DFT results

compound & space group & system & theory & computed band-gap energy [eV] \\
\hline
Ag2MnCr2S6 & C2/m & (010) surface, 15.4 Å film & HISS & 1.1 \\
AlHf$_{2}$Ni$_{4}$Zn(10-10) surface & P-3m1 & 10.5 Å film & GAM & 0.0 \\